First-principles data

According to G0W0 from r²SCAN, before the exciton, MgAlPO4F2 [Pna2_1] has a theoretical band gap by G0W0, before the exciton of 10.10 eV. At the r²SCAN+rVV10 level, AgMoAsS(01-12) surface [P3m1] (remark: may be polar) shows a surface energy of 1.2 J/m2. At the r²SCAN level, ZrNH [Pnma] shows a shear modulus of 150 GPa and a Young's modulus of 367 GPa. At the r²SCAN level, Ru2RhO6 [P4_2/mnm] shows a formation energy of -1.1 eV/atom.